Simulation summary

When AgGd2KSe4 (space group Cmcm, orthorhombic) is calculated with r²SCAN+rVV10, the net spin moment is 0.00 μ_B/atom.

We ran r2SCAN on CaMg5Sn2 (space group Immm, orthorhombic) and found that its density of states at the Fermi energy is 0.33 per eV per atom.